Computed values

r²SCAN+D4 run on CdZn2S3 (space group Imm2), (100) surface, 7.7 Å film finished: electron affinity = 3.67 eV
HISS run on Pb₃CdSSe₃ (0 1 0) (space group Cm, monoclinic), t_film = 8.4 Å finished: electron affinity = 3.07 eV
HISS+SOC run on CdZn₄S₂Te₃ (11-20) (space group R3m, rhombohedral), t_film = 6.2 Å finished: electron affinity = 3.30 eV
DFT-HSE06 run on KCuTe (potassium copper telluride) (space group P6₃/mmc, hexagonal), (11-20) slab, t_film = 6.6 Å finished: electron affinity = 2.26 eV
DFT-HSE06 run on InGa3Al2As6 (space group C2), (100) surface, 18.2 Å film finished: electron affinity = 3.95 eV
DFT-r2SCAN run on intermetallic CaCuBi (0 1 0) (space group Pnma, orthorhombic), t_film = 11.5 Å finished: electron affinity = 3.50 eV
DFT (LDA) run on SrMg₂As₂ (strontium magnesium arsenide) (space group P-3m1, trigonal), (10-11) slab, t_film = 16.9 Å finished: electron affinity = 2.72 eV
r²SCAN+rVV10 run on ZrSn₂S₄Se₂ (space group C2/m, monoclinic), freestanding sheet, 1-layer finished: electron affinity = 5.61 eV